First-principles data

vdW-DF2 gives CsVCl3 (cesium trichlorovanadate(II)) in #194 (remark: doubtful: it includes the strain energy of another functional's geometry) a ΔHf of -2.00 eV per atom. LDA predicts that Mg2CaBN3 in #194 has a computed Eg of 0.00 eV. GGA-PBEsol predicts that Ti2SiGe in #47 has a lowest Γ-point phonon frequency excluding acoustic modes (imaginary reported as negative) of 89.39 1/cm. GGA-PBEsol predicts that Hf2NbGa in #63 has a DOS near EF (about ±0.2 eV) of 0.807 states/eV per atom, a GH of 52.96 GPa, a polycrystalline Young's modulus (Hill) of 140.3 GPa, a Poisson's ratio (Voigt–Reuss–Hill average) of 0.325, a longitudinal sound speed in the polycrystalline material of 4.176 km s⁻¹ and a transverse acoustic velocity vT in polycrystalline form of 2.127 km s⁻¹. LDA gives PbCdS2 in #156 a volume per atom of 28.3 Å3/atom. GGA-PBEsol gives Ba2La2O5 in #123 (remark: doubtful: the cell is unstable against strain in DFT) a single-crystal elastic constant C11 of 109.0 GPa, a single-crystal elastic constant C12 of 117.3 GPa, a single-crystal elastic constant C13 of 62.33 GPa, a single-crystal elastic constant C33 of 79.46 GPa and a single-crystal elastic constant C44 of 16.94 GPa. r²SCAN predicts that RuFeP2 in #11 has a net magnetization of 0.11 Bohr magnetons per atom. HISS predicts that C4H6 in #12 ((001) plane strained biaxially by -1.5%) has a computed lowest direct bandgap of 6.801 eV. r²SCAN gives Cd3Zn4S5Se2 in #160 (in the Mg3Zn4S5Se2 lattice) a reciprocal of the direction-averaged inverse hole effective mass of 0.504 m0. GGA-PBEsol predicts that Pd6Se in #166 (uniaxially strained by +1% along [1-100]) has an elastic strain energy of -0.070 meV per atom and a uniaxial normal stress (compression negative) of -0.138 GPa. GGA-PBEsol gives LaCo in #194 ((0001) plane strained biaxially by +1%) (remark: doubtful) a net magnetization of 0.27 Bohr magnetons per atom. PET-OMAD-S (machine-learned potential) gives Cr3WB4 in #7 ((001) plane strained biaxially by -1.2%) an elastic strain energy of 4.772 meV per atom and an average in-plane stress (σxx + σyy)/2 (tensile > 0) of -7.367 GPa.